First-principles data

With r²SCAN+rVV10, we obtain for the reaction SiH3(NiPr2) → SiH3* + NiPr2* (dissociative adsorption) on bare monoclinic-phase ZrO2(-111) (simulation cell of area 1.33 nm²) a newly formed Si–O bond distance in the final state of 1.64 angstrom and a newly formed N–Zr bond distance in the final state of 2.47 angstrom.
Calculations on the reaction O-H* + SiCl4 → O-SiCl3* + HCl (first ligand exchange) on β-Ga2O3(010) with 5.8 terminal (μ1) OH and 5.8 bridging OH per nm² (simulation cell of area 1.37 nm²) with r²SCAN+rVV10 yield a newly formed Si–O bond distance in the final state of 1.56 angstrom.
Calculations on the reaction O-H* + SiH2(NMe2)2 → O-SiH2(NMe2)* + HNMe2 (first ligand exchange) on hydroxylated α-Al2O3(0001) slab carrying 15.3 bridging OH groups per square nanometre (simulation cell of area 1.37 nm²) with r²SCAN+rVV10 yield a newly formed Si–O bond distance in the final state of 1.63 angstrom.
Calculations on the etch step (*O)2Si(OH)2 + H2O(g) → (*O)Si(OH)3 + *OH (H2O breaking the Si-O back bond, with a neighbouring group of the surface as the proton's relay; once the site has reacted with 1 H2O) on α-cristobalite SiO2 cut along the (101) plane and hydroxylated to 4.9 Q³ Si–OH groups per nm² (in-plane cell area of 1.63 nm²) with r²SCAN+rVV10 yield a newly formed Si–O bond distance in the product state of 1.64 angstrom, a length of the shorter of the two O-H bonds formed, in the product of 0.96 angstrom and a product O-H bond length, longer of two newly formed bonds of 0.97 angstrom.